ωB97M-V/SMD//B3LYP-D4 run on B-O bond-breaking step in the etching of borosilicate glass by aqueous F⁻ (cluster model B(OH)2-OSi(OH)3), 1 extra explicit H2O, etchant concentration 1 mol/L, stepwise via adduct (remark: this method missed its lab check; with so few waters the separated reactants lie too high, so the etchant seems too reactive) finished: Gibbs energy change ΔG for forming the prereaction complex from the separated reactants at 25 °C = -30.8 kJ mol⁻¹, activation free energy from the separated reactants to the first transition state (B–F bond formation) at 25 °C = 1.5 kJ mol⁻¹, ΔG of the adduct intermediate with respect to the separate reactants at 25 °C = -35.8 kJ mol⁻¹, free energy of the second transition state (B–O bond breaking) relative to the isolated reactants at 25 °C = 41.0 kJ mol⁻¹, G(product complex) − G(separated reactants) at 25 °C = -30.7 kJ mol⁻¹
transition-state theory with Eckart tunneling on r2SCAN-D4//ωB97X-D3(BJ) run on gas-phase reaction Hf(CH3O)(MeCp)2(CH3) + Si(O)(OSiH3)2 → Hf(OSi(OSiH3)2(cyclo[C(CH3)CHCHCHCH]))(CH3O)(MeCp)(CH3), second reactant: a molecular model of a silanone, which is an Si=O; surface modeled: silica (remark: not checked against measurements) finished: log10(k∞/cm³ molecule⁻¹ s⁻¹) at 100 °C = -17.6, log10(k∞/cm³ molecule⁻¹ s⁻¹) at 200 °C = -17.3, log10(k∞/cm³ molecule⁻¹ s⁻¹) at 300 °C = -17.0, log10(k∞/cm³ molecule⁻¹ s⁻¹) at 400 °C = -16.8
RPBE run on In (space group I4/mmm), body-centred tetragonal structure, in shear on (011) along [11-1], other stresses relaxed (remark: in r2SCAN the structure is unstable, or nearly so, even before it's strained; so low a stress is rough, and there may be a later peak) finished: shear stress based on instantaneous area at a shear strain γ of 19.9% = 0.46 GPa, shear stress based on instantaneous area at a shear strain γ of 20.5% = 0.46 GPa, shear stress based on instantaneous area at a shear strain γ of 21% = 0.45 GPa
r2SCAN run on In-Ga-O in the amorphous phase (In:Ga at. ratio 1:2), O atom (bonded to 3 Ga; 3.66 Å from the defect) at an O vacancy (charge +2; the missing O was bonded to 1 In and 2 Ga; nearest metals Ga at 2.1 Å, In at 2.1 Å, Ga at 2.2 Å, Ga at 2.6 Å and Ga at 3.4 Å) (remark: such values missed their lab check; a learned potential made the glass) finished: ¹⁷O QCC (C_Q) = 5.66 MHz, electric-field-gradient (EFG) asymmetry η = 0.45